DFT results

Compound & Symmetry & Theory & ρ$_{calc}$ [g cm⁻³] & Average nearest-neighbor distance ⟨d$_{NN}$⟩ [Å] & a [Å] & Length of lattice vector b [Å] & Unit cell dimension c [Å] & Average distance from Pb to its 9 nearest neighbors [Å] \\
\hline
Sc$_4$CBiPb & Cmcm, #63 & r2SCAN & 6.636 & 2.483 & 6.359 & 15.05 & 6.361 & 3.149 \\